DFT results

At the ωB97X-D3(BJ) level, the transition state for the gas-phase silylation reaction Co(CH2CHCH2)(CO)3 + Si2H6 → Co(SiH3)(CO)3 + SiH3CH2CHCH2 (singlet pathway) shows a breaking Co–C bond length of 2.22 Å, a MBO(Co–C) for the breaking bond of 0.39, an interatomic distance of the Si–Si bond undergoing cleavage of 3.31 Å, a Si-Si Mayer bond order (breaking bond) of 0.05, a Co-Si distance (forming bond) of 2.31 Å and a Mayer bond order of the forming Co-Si bond of 0.79.